Simulation summary

Crystal, System, Functional, Remark, Result
Sb_Ti in a-Ti₃₈B₂₅N₃₇, mean over sites, PBEsol on r²SCAN geometries, not checked against measurements; a learned potential made the glass; sites were chosen for an easy hop of the host's atom, barrier to jump into a neighbouring Ti vacancy 0.74 eV
Li_Ti in a-TiB₂, mean over sites, PBEsol on r²SCAN geometries, not checked against measurements; a learned potential made the glass; other atoms move most in some hops; some hops end in hardly any well; sites were chosen for an easy hop of the host's atom, "barrier to jump into a neighbouring Ti vacancy 0.55 eV; vacancy-mechanism activation energy referenced to Ti self-diffusion, ΔEm − Eb with Eb positive for attraction -1.19 eV"
B_Ti in a-Ti₄₂Si₈N₅₀, mean over sites, r²SCAN, not checked against measurements; a learned potential made the glass; some hops don't start from their lowest state; sites were chosen for an easy hop of the host's atom, barrier to jump into a neighbouring Ti vacancy 0.51 eV
Mg_Ti in a-TiB₂, mean over sites, PBEsol on r²SCAN geometries, not checked against measurements; a learned potential made the glass; other atoms move most in some hops; some hops end in hardly any well; sites were chosen for an easy hop of the host's atom, "barrier to jump into a neighbouring Ti vacancy 0.74 eV; vacancy-mechanism activation energy referenced to Ti self-diffusion, ΔEm − Eb with Eb positive for attraction -1.14 eV"
Be_Ti in a-TiSi, mean over sites, RPBE on r²SCAN geometries, not checked against measurements; a learned potential made the glass; some hops end in hardly any well; sites were chosen for an easy hop of the host's atom, barrier to jump into a neighbouring Ti vacancy 0.24 eV
Ge_Ti in a-TiB₂, mean over sites, PBEsol on r²SCAN geometries, not checked against measurements; a learned potential made the glass; some hops end in hardly any well; other atoms move most in some hops; sites were chosen for an easy hop of the host's atom, barrier to jump into a neighbouring Ti vacancy 0.65 eV
Be_Ti in a-TiN, mean over sites, r²SCAN, not checked against measurements; a learned potential made the glass; only 1 site gave a value; sites were chosen for an easy hop of the host's atom, "barrier to jump into a neighbouring Ti vacancy 0.33 eV; vacancy-mechanism activation energy referenced to Ti self-diffusion, ΔEm − Eb with Eb positive for attraction -0.75 eV"